DFT results

## gaseous MgClBr⁺, doublet, cation of: bromochloromagnesium
ωB97X-D3(BJ) results
Hirshfeld charge on Mg: 0.99 e
Hirshfeld charge on Cl: -0.09 e
Hirshfeld charge on Br: 0.10 e
Hirshfeld spin on Mg: 0.00
Hirshfeld spin on Cl: 0.37
Hirshfeld spin on Br: 0.62

## gaseous MgCl(NHtBu), name: (tert-butylamido)chloromagnesium
ωB97X-D3(BJ) results
Hirshfeld charge on Mg: 0.62 e
Hirshfeld charge on Cl: -0.38 e
Hirshfeld charge on the tert-butylamido ligand: -0.24 e

## gaseous MgCl(NHMe), name: chloro(methylamido)magnesium
ωB97X-D3(BJ) results
Hirshfeld charge on Mg: 0.71 e
Hirshfeld charge on Cl: -0.37 e
Hirshfeld charge on the methylamido ligand: -0.34 e

## gaseous MgH(OiPr)⁺, doublet, cation of: hydrido(isopropoxo)magnesium
ωB97X-D3(BJ) results
Hirshfeld charge on Mg: 0.80 e
charge from Hirshfeld population analysis on the lone H bound to the central Mg: -0.18 e
Hirshfeld charge of the isopropoxy group: 0.38 e
Hirshfeld spin on Mg: 0.03
Hirshfeld spin population on the terminal H atom bonded to the central Mg: 0.00
Hirshfeld spin on the isopropoxo ligand: 0.98